K2SiAs2 (space group Ibam) was studied in r²SCAN+SOC, where its undoped a-axis Seebeck coefficient at 900 K equals -781 μV/K, its Seebeck coefficient Sb of the undoped material at 900 K equals -338 μV/K and its c-axis Seebeck coefficient αc (undoped, T = 900 K) equals 51 μV/K.
Electrons in NaCaIrH6 (space group F-43m) was studied in HSE06+SOC, where its thermoelectric power at 600 K and a carrier density of 1e+18 cm⁻³ equals -596 μV/K, its thermoelectric power at 600 K and a carrier density of 1e+19 cm⁻³ equals -398 μV/K, its thermoelectric power at 600 K and a carrier density of 1e+20 cm⁻³ equals -208 μV/K and its thermoelectric power at 600 K and a carrier density of 1e+21 cm⁻³ equals -66 μV/K.
Within r²SCAN+rVV10, Ba2MnS3 (space group Pnma) is found to have a phonon free energy at 50 K of 29 meV atom⁻¹, a phonon free energy at 100 K of 25 meV atom⁻¹, a phonon free energy at 200 K of 5 meV atom⁻¹, a phonon free energy at 298 K of -27 meV atom⁻¹, a phonon free energy at 600 K of -166 meV atom⁻¹ and a phonon free energy at 1000 K of -409 meV atom⁻¹.
Within r²SCAN, Mg2ZnSeS2 (space group Cmc21) is found to have a wavenumber ν̃ of the most intense IR line of 333 1/cm, an integrated intensity of the strongest infrared absorption band of 438 km/mol, a total infrared absorption intensity of 1949 km/mol and a highest LO frequency of the IR-active modes of 402 1/cm.
ordered In0.25Ga0.75N (space group P3m1) (T/K = 600) was studied in r²SCAN, where its κL along a equals 43 W/(m K), its lattice thermal conductivity κl in the b direction equals 43 W/(m K) and its c-axis phonon thermal conductivity kph equals 24 W/(m K).
InSbSe (space group Pm) was studied in r²SCAN+rVV10, where its constant-volume specific heat (Cv, 298 K) equals 0.229 J g⁻¹ K⁻¹.
Conduction electrons in Rb4SnO4 (space group P-1) was studied in HSE06+SOC, where its thermoelectric power at 900 K and a carrier density of 1e+18 cm⁻³ equals -524 μV/K, its thermoelectric power at 900 K and a carrier density of 1e+19 cm⁻³ equals -328 μV/K and its thermoelectric power at 900 K and a carrier density of 1e+20 cm⁻³ equals -148 μV/K.
Within r²SCAN, ThFe4P12 (space group Im-3) is found to have a nearest-neighbour Fe–P distance of 2.24 Å and a nearest-neighbour Th–P distance of 2.98 Å.
Within HSE06+SOC, free holes in K3Ag3As2 (space group R-3m) is found to have a largest ratio of power factor to scattering time at 300 K of 14 ×10¹⁰ W/(m K² s), a largest ratio of power factor to scattering time at 600 K of 34 ×10¹⁰ W/(m K² s) and a largest ratio of power factor to scattering time at 900 K of 49 ×10¹⁰ W/(m K² s).
Within r²SCAN, ordered PbZr0.4Ti0.6O3 (space group Pmm2) is found to have a hull distance of 27 meV atom⁻¹, a cohesive energy (E_coh) of 5.88 eV per atom, a density of 7.76 g cm⁻³ and a formation enthalpy with spin-orbit coupling of -2.533 eV per atom.
Within r²SCAN+rVV10, Ba2ScAlTe5 (space group Cmc21) (remark: without LO-TO splitting) is found to have a maximum zone-center phonon frequency (no LO-TO splitting) of 357 1/cm.
BaCa2O3 (space group P-3m1) was studied in r²SCAN, where its high-frequency dielectric constant ε∞ equals 3.77, its ionic permittivity equals 19.0, its refractive index equals 1.94, its optical anisotropy Δn equals 0.000, its optical reflectivity at photon energies below Eg equals 0.102 and its optical polarizability equals 11.0 Å³ per formula unit.
Conduction electrons in Al7BN8 (space group Cm) was studied in r²SCAN+SOC, where its largest ratio of power factor to scattering time at 300 K equals 2.9 ×10¹⁰ W/(m K² s), its largest ratio of power factor to scattering time at 600 K equals 8.1 ×10¹⁰ W/(m K² s) and its largest ratio of power factor to scattering time at 900 K equals 16 ×10¹⁰ W/(m K² s).
Within r²SCAN, BaTi2O5 (space group Pnma) (at 600 K) is found to have an upper cut-off frequency enclosing 50% of the integrated spectral thermal conductivity κ(ω) of 61 1/cm and an upper cut-off frequency enclosing 90% of the integrated spectral thermal conductivity κ(ω) of 438 1/cm.
Within HSE06+SOC, holes in Al2SiO5 (space group Pnnm) is found to have a thermoelectric power at 300 K and a carrier density of 1e+18 cm⁻³ of 678 μV/K, a thermoelectric power at 300 K and a carrier density of 1e+19 cm⁻³ of 480 μV/K, a thermoelectric power at 300 K and a carrier density of 1e+20 cm⁻³ of 287 μV/K and a thermoelectric power at 300 K and a carrier density of 1e+21 cm⁻³ of 127 μV/K.
Nd2Fe2O3Se2 (space group I4/mmm) was studied in r²SCAN, where its √⟨u_c²⟩ of Se at 298 K equals 0.084 Å and its √⟨u_⊥c²⟩ of Se at 298 K equals 0.093 Å.